First-principles data

| compound | method | volume per atom [Å^3/atom] |
|---|---|---|
| pyrochlore Ce2Nd2O7 | HSE06 | 15.3 |